Formula, Space group, Method, Calculated energy gap [eV]
Pb7CuSn24Te32, Cm, HSEsol, 0.00